Simulation summary

AlNbO4 (P-4m2), at 20 GPa | PBE | average volume per atom: 9.2 Å3/atom